formula; system; theory; remark; IAO partial charge on Hf in the ground state [e]
bilayer model 2 of a-HfO2 on top of a-SiO2; "Hf atom (bonded to 6 O at 2.00 to 2.47 Å; 3.4 Å into the amorphous HfO2 from the interface) in a stack"; HSE06; one small model of the interface; 1.59
amorphous HfO2 film on amorphous In2O3; "Hf atom (bonded to 5 O at 1.90 to 2.14 Å; 5.7 Å into the amorphous HfO2 from the interface) in a stack"; HSE06; one small model of the interface; 1.55
amorphous HfO2 film on amorphous Al2O3; "Hf atom (bonded to 5 O at 1.94 to 2.13 Å; 4.3 Å into the amorphous HfO2 from the interface) in a stack"; HSE06; one small model of the interface; 1.53
HfO2/Si(001); "Hf atom (bonded to 5 O at 1.98 to 2.08 Å; 2.7 Å into the amorphous HfO2 from the interface) in a stack"; HSE06; one small model of the interface; 1.59